| Crystal | Functional | Remark | Result |
|---|---|---|---|
| the gas-phase reaction PH2(SiH3) → PH2 + SiH3 | a collision-limit estimate on r2SCAN-D4//PBE0-D3(BJ) | not checked against measurements | maximum possible log10 k∞ at 200 °C, k∞ in s⁻¹ -13.1; maximum possible log10 k∞ at 300 °C, k∞ in s⁻¹ -7.7; maximum possible log10 k∞ at 400 °C, k∞ in s⁻¹ -4.0 |
| gas-phase reaction SeCl(OH) → SeCl + OH | a collision-limit estimate on PBE0-D3(BJ) | not checked against measurements | maximum possible log10 k∞ at 200 °C, k∞ in s⁻¹ -12.4; maximum possible log10 k∞ at 300 °C, k∞ in s⁻¹ -7.3; maximum possible log10 k∞ at 400 °C, k∞ in s⁻¹ -3.8 |
| gas-phase reaction AlBr3(AsH3) → AlBr3 + AsH3 | a collision-limit estimate on ωB97M-V//PBE0-D3(BJ) | not checked against measurements | maximum possible log10 k∞ at 200 °C, k∞ in s⁻¹ 11.0; maximum possible log10 k∞ at 300 °C, k∞ in s⁻¹ 12.1; maximum possible log10 k∞ at 400 °C, k∞ in s⁻¹ 12.9 |
| the gas-phase reaction BiEt3 → BiEt2 + Et | a collision-limit estimate on CCSD(T)//PBE0-D3(BJ) | not checked against measurements | maximum possible log10 k∞ at 200 °C, k∞ in s⁻¹ -2.3; maximum possible log10 k∞ at 300 °C, k∞ in s⁻¹ 1.6; maximum possible log10 k∞ at 400 °C, k∞ in s⁻¹ 4.4 |
| the gas-phase reaction GeH3(vinyl) → GeH3 + vinyl | a collision-limit estimate on ωB97M(2)//PBE0-D3(BJ) | not checked against measurements | maximum possible log10 k∞ at 200 °C, k∞ in s⁻¹ -21.6; maximum possible log10 k∞ at 300 °C, k∞ in s⁻¹ -14.6; maximum possible log10 k∞ at 400 °C, k∞ in s⁻¹ -9.7 |
| gas-phase reaction Te(OH) → Te + OH | a collision-limit estimate on ωB97M-V//PBE0-D3(BJ) | not checked against measurements; spin-orbit coupling is treated only roughly | maximum possible log10 k∞ at 200 °C, k∞ in s⁻¹ -11.9; maximum possible log10 k∞ at 300 °C, k∞ in s⁻¹ -7.1; maximum possible log10 k∞ at 400 °C, k∞ in s⁻¹ -3.8 |
| gas-phase reaction [Sb(OH)3]2 → 2 Sb(OH)3 | a collision-limit estimate on ωB97M(2)//PBE0-D3(BJ) | not checked against measurements; at the collision or kT/h limit | maximum possible log10 k∞ at 200 °C, k∞ in s⁻¹ 13.0 |
| the gas-phase reaction SnMe(OH)3 → Sn(OH)3 + Me | a collision-limit estimate on ωB97M-V//PBE0-D3(BJ) | not checked against measurements | maximum possible log10 k∞ at 200 °C, k∞ in s⁻¹ -13.4; maximum possible log10 k∞ at 300 °C, k∞ in s⁻¹ -7.9; maximum possible log10 k∞ at 400 °C, k∞ in s⁻¹ -4.0 |